Computed values

| formula | symmetry | theory | remark | result |
|---|---|---|---|---|
| Ag2 Ba2 Co1 O2 Se2 | I4/mmm, tetragonal | r²SCAN | - | mean spins with what they induce (Co) 2.9 μB |
| F6 Mg1 Nb1 | C2/m, monoclinic | r²SCAN | - | mean spins with what they induce (Nb) 1 μB |
| C2 Cu1 O6 Sr1 | P$\bar{1}$, triclinic | r2SCAN+U | - | mean spins with what they induce (Cu) 1 μB |
| C2 Fe1 N7 Sr6 | P2$_{1}$2$_{1}$2, orthorhombic | r²SCAN | With all its spins parallel, the crystal lies 50 meV per spin above this order in r2SCAN, which is far more than in the model. So its spins don't follow the model, and none of these values can be relied on | mean spins with what they induce (Fe) 2.99 μB |
| Gd1 S2 Tl1 | R$\bar{3}$m, rhombohedral | r2SCAN+rVV10 | - | mean spins with what they induce (Gd) 7 μB |
| CsCl-type LaCd | Pm-3m | r²SCAN | - | mean spins with what they induce (La) 0.44 μB |
| Cr1 In1 Se4 Zn1 | Imma, orthorhombic | r²SCAN | - | mean spins with what they induce (Cr) 3 μB |
| B1 Co1 V1 | P$\bar{6}$2m, hexagonal | r²SCAN | - | mean spins with what they induce (V) 0.49 μB; mean spins with what they induce (Co) 1.11 μB |
| Al1 Fe1 Ru1 Si1 | F$\bar{4}$3m, cubic | r²SCAN | - | mean spins with what they induce (Fe) 0.48 μB |
| NaAg2GaF8 | C2/m | r²SCAN | - | mean spins with what they induce (Ag) 1 μB |
| Pd2 Y5 Zn1 | I4/mcm, tetragonal | r²SCAN | - | mean spins with what they induce (Zn) 0.08 μB |
| Ge13 Mn1 P1 Si17 | Pm, monoclinic | r²SCAN | - | mean spins with what they induce (Mn) 3.71 μB |
| Ge1 Pt2 V1 | Pmma, orthorhombic | r²SCAN | - | mean spins with what they induce (V) 1.4 μB |
| O8 Tc2 V1 | C2/m, monoclinic | r²SCAN | - | mean spins with what they induce (V) 2.43 μB |
| Ba3 Ir1 O6 | P4/mnc, tetragonal | r²SCAN | - | mean spins with what they induce (Ir) 2.88 μB |
| CsMnCl3·2H2O | Pcca | r2SCAN+U | - | mean spins with what they induce (Mn) 5 μB |